Simulation summary

Q: What does r2SCAN+rVV10 give for a surface Cu atom (bonded to 9 Cu, and to O of the adsorbate; 0.1 Å above the adsorbate-free surface's top heavy atom; one of 3 alike) beside the adsorbed product of the step MoO2Cl2 → MoOCl2* + O* on uncovered (111) face of copper (surface coverage 1.14 nm⁻²) (remark: not fully relaxed in its magnetic state; the product may have lower forms)?
A: The d$_{min}$(Cu–Cu) is 2.47 Å, the d$_{max}$(Cu–Cu) is 2.66 Å and the substrate–adsorbate bond distance d(Cu–O) is 1.87 Å.